BaAl2Si2O8 (space group C2/c) by r2SCAN shifted to the HSE06 gap -> refractive index at 589 nm (at 34° from a) 1.58, refractive index at 589 nm (along b) 1.59, refractive index at 589 nm (at 23° from c) 1.60; vs experiment: refractive index = 1.59 (celsian, at 589 nm, single value for birefringent crystal)
K4NaCuAs2 (space group P6_3/mmc) by r2SCAN+rVV10 shifted to the HSE06 gap -> refractive index at 589 nm (across c) 2.70, refractive index at 589 nm (along c) 4.68
TlPaI6 (space group C2/m) by r2SCAN+rVV10 shifted to the HSE06 gap -> refractive index at 589 nm (along b) 2.33, refractive index at 589 nm (at 3° from c) 2.38, refractive index at 589 nm (nearly perpendicular to the bc plane) 2.45
KCd2IO6 (space group R3) by r2SCAN shifted to the HSE06 gap -> refractive index at 589 nm (across c) 1.92, refractive index at 589 nm (along c) 1.90
Bi2GeTe4 (space group R-3m) by r2SCAN+rVV10 shifted to the HSE06 gap -> refractive index at 589 nm (across c) 6.13, refractive index at 589 nm (along c) 7.22
RbB3O5 (space group P2_12_12_1) by r2SCAN shifted to the HSE06 gap -> refractive index at 589 nm (along a) 1.50, refractive index at 589 nm (along b) 1.56, refractive index at 589 nm (along c) 1.56
C22H24N2O18 (space group P-1) by r2SCAN+rVV10 shifted to the HSE06 gap -> refractive index at 589 nm (at 34° from b) 1.56, refractive index at 589 nm (at 51° from c) 1.85, refractive index at 589 nm (at 39° from c) 1.90
La3Ga5HfO14 (space group P321) by r2SCAN shifted to the HSE06 gap -> refractive index at 589 nm (across c) 1.92, refractive index at 589 nm (along c) 1.94
SrCoO3 (space group P6_3/mmc) by r2SCAN+U shifted to the HSE06 gap -> refractive index at 589 nm (across c) 2.42, refractive index at 589 nm (along c) 2.82
KAcPtO3 (space group C2/m) by r2SCAN shifted to the HSE06 gap -> refractive index at 589 nm (at 6° from c) 2.11, refractive index at 589 nm (nearly perpendicular to the bc plane) 2.21, refractive index at 589 nm (along b) 2.35
C4H3Cl4O4Rb (space group P-1) by r2SCAN+rVV10 shifted to the HSE06 gap -> refractive index at 589 nm (at 22° from b) 1.61, refractive index at 589 nm (at 15° from c) 1.64, refractive index at 589 nm (at 20° from a) 1.74
C14H12N2O4 (space group P-1) by r2SCAN+rVV10 shifted to the HSE06 gap -> refractive index at 589 nm (at 29° from a) 1.51, refractive index at 589 nm (nearly perpendicular to the ac plane) 1.93, refractive index at 589 nm (at 34° from c) 2.12
RbGaAs (space group C2/m) by r2SCAN+rVV10 shifted to the HSE06 gap -> refractive index at 589 nm (at 4° from c) 3.04, refractive index at 589 nm (nearly perpendicular to the bc plane) 3.61, refractive index at 589 nm (along b) 3.79
NaNdGa4Se8 (space group Fddd) by r2SCAN+rVV10 shifted to the HSE06 gap -> refractive index at 589 nm (along a) 2.88, refractive index at 589 nm (along b) 2.64, refractive index at 589 nm (along c) 2.68
FePO4 (space group P6_422) by r2SCAN+U shifted to the HSE06 gap -> refractive index at 589 nm (across c) 1.68, refractive index at 589 nm (along c) 1.70; vs experiment: FePO4 (heterosite, Pnma): refractive index = 1.89 (at 589 nm, middle principal value, natural mineral, may contain Mn); FePO4 (phase not stated): refractive index = 1.77 (at 589 nm, greatest principal value)
AcI2Br (space group Cmcm) by r2SCAN+rVV10 shifted to the HSE06 gap -> refractive index at 589 nm (along a) 2.17, refractive index at 589 nm (along b) 2.09, refractive index at 589 nm (along c) 2.21
Rb2CrI2Cl2 (space group Cmce) by r2SCAN+U+rVV10 shifted to the HSE06 gap -> refractive index at 589 nm (along a) 1.90, refractive index at 589 nm (along b) 1.96, refractive index at 589 nm (along c) 1.96
FeV2O5 (space group Cmcm) by r2SCAN+U shifted to the HSE06 gap -> refractive index at 589 nm (along a) 2.39, refractive index at 589 nm (along b) 0.11, refractive index at 589 nm (along c) 1.98
WTeO6 (space group P21/c) by r2SCAN shifted to the HSE06 gap -> refractive index at 589 nm (at 11° from a) 2.31, refractive index at 589 nm (at 46° from c) 2.32, refractive index at 589 nm (along b) 2.33
Sr3Ir2O9 (space group R-3c) by r2SCAN shifted to the HSE06 gap -> refractive index at 589 nm (across c) 2.91, refractive index at 589 nm (along c) 3.28
K3PmBi2Se6 (space group C2/m) by r2SCAN+rVV10 shifted to the HSE06 gap -> refractive index at 589 nm (perpendicular to the ab plane) 2.77, refractive index at 589 nm (along b) 3.17, refractive index at 589 nm (along a) 3.17
CsPrGeI6 (space group P312) by r2SCAN+rVV10 shifted to the HSE06 gap -> refractive index at 589 nm (across c) 2.25, refractive index at 589 nm (along c) 2.17
MgCrO4 (space group Cmcm) by r2SCAN shifted to the HSE06 gap -> refractive index at 589 nm (along a) 2.18, refractive index at 589 nm (along b) 2.16, refractive index at 589 nm (along c) 2.19
Pb3(SeO3)2I2 (space group C2/c) by r2SCAN shifted to the HSE06 gap+SOC -> refractive index at 589 nm (at 36° from a) 2.24, refractive index at 589 nm (along b) 2.45, refractive index at 589 nm (at 40° from c) 2.56